Calculated properties

Task: estimate the r2SCAN+rVV10 result for α-Nb2C [#62].
Answer: mean atomic volume 14.0 Å³ per atom